DFT results

CoPt2Te6 (P-31m) by r²SCAN+rVV10 → principal component of the electric field gradient at the platinum site 7.89 ×10²¹ V/m², EFG asymmetry parameter η at the Pt site 0.00
Cs6AuH3Br2 (C2/m) by r²SCAN+rVV10 → principal component of the electric field gradient at the gold site 2.68 ×10²¹ V/m², EFG asymmetry parameter η at the Au site 0.02, Au NQCC (absolute value) 35.5 MHz, highest Au NQR frequency 17.7 MHz
Ag2GaAlS4 (I-4), Al vacancy by HSE → transition level ε(+2/+1) measured from the VBM 0.02 eV, transition level ε(+2/+1) measured down from the CBM 2.69 eV, transition level ε(+1/-1) measured from the VBM 1.03 eV, transition level ε(+1/-1) measured down from the CBM 1.68 eV
TiRuPtGa (I-4m2) by r²SCAN → principal component of the electric field gradient at the platinum site 14.0 ×10²¹ V/m², EFG asymmetry parameter η at the Pt site 0.00